DFT results

- film of RhTe (10-10) (P6_3/mmc) on BAs (110) (F-43m): r²SCAN+rVV10 shortest interfacial contact distance 1.93 Å, interfacial dipole energy -0.222 eV
- GaN/AlGaN (75% Al) heterostructure on a (0001) Al0.3125Ga0.6875N substrate: HSE06 + spin-orbit coupling (remark: this method failed a lab check: barrier for holes) valence band step from the second layer to the first layer 0.526 eV
- 1L-HfS3/1L-MoO3: HSE06 with r²SCAN's spin-orbit shift (remark: unreliable, as it has next to no gap) calculated band gap E_g of the bottom layer 3.04 eV, calculated band gap E_g of the top layer 1.94 eV
- Pm-3m BaSnO3(100) on I4mm BaSrTi2O6(110) [perovskite (100)]: r²SCAN+rVV10 with HSE06 band edges valence band step from the substrate to the film -0.540 eV, conduction band step from the substrate to the film -1.26 eV
- film of YGe (010) (Cmcm) on CaB2O4 (001) (Pbcn): r²SCAN+rVV10 shortest interfacial contact distance 2.32 Å, interfacial dipole energy 0.950 eV
- Im-3m Mo(100) on P63/mmc CrSb(10-10): r²SCAN+rVV10 ideal work of separation 3.20 J/m^2, shortest interfacial contact distance 2.63 Å, junction contact potential -1.07 eV
- InGaAs (75% In)/Al0.6875Ga0.3125As0.75Sb0.25 heterostructure on a (001) In0.25Al0.75As substrate: HSE06 + spin-orbit coupling conduction band step from the first layer to the second layer 0.979 eV, valence band step from the second layer to the first layer 0.195 eV, calculated band gap E_g of the first layer 0.468 eV, calculated band gap E_g of the second layer 1.64 eV
- AuGa2 on InAs(110): r²SCAN with HSE06 band edges (remark: this method failed a lab check: a barrier's change between two contacts on one III–V crystal; this method failed a lab check: a barrier's change between two nitrides or other such compounds on Si or Ge) n-type Schottky barrier -0.344 eV, p-type Schottky barrier 0.593 eV
- film of Rb2O (111) (Fm-3m) on CsBr (110) (Pm-3m): r²SCAN+rVV10 ideal work of separation 0.236 J/m^2, shortest interfacial contact distance 3.31 Å, interfacial dipole energy -0.979 eV
- La3Ti4O12 (lanthanum titanium oxide) in Pnma: r2SCAN meta-GGA formation enthalpy -3.6 eV atom⁻¹
- film of KF (100) (Fm-3m) on MoS2 (0001) (P6_3/mmc): r²SCAN+rVV10 ideal work of separation 0.255 J/m^2, shortest interfacial contact distance 3.38 Å, interfacial dipole energy -0.326 eV
- LaOCl (001) (P4/nmm)/SnSe (010) (Cmcm) heterointerface: r²SCAN+rVV10 with HSE06 band edges valence band step from the substrate to the film -3.84 eV, conduction band step from the substrate to the film 1.27 eV